Calculated properties

* GeNb<sub>2</sub>O<sub>6</sub> (#9): DFT-r2SCAN density ρ 5.13 g/cm3, decomposition energy (negative if stable) 16 meV atom⁻¹, E<sub>coh</sub> 6.26 eV/atom
* TiSr<sub>2</sub>GeO<sub>6</sub> (#225): DFT-r2SCAN density ρ 5.69 g/cm3, decomposition energy (negative if stable) 9 meV atom⁻¹, E<sub>coh</sub> 5.90 eV/atom
* Ta<sub>17</sub>NpLa<sub>6</sub>O<sub>54</sub> (#2): DFT-r2SCAN density ρ 8.02 g/cm3, decomposition energy (negative if stable) 7 meV atom⁻¹, E<sub>coh</sub> 7.38 eV/atom
* Sr<sub>3</sub>P<sub>4</sub>O<sub>13</sub> (#2): DFT-r2SCAN density ρ 3.66 g/cm3, decomposition energy (negative if stable) -1 meV atom⁻¹, E<sub>coh</sub> 5.69 eV/atom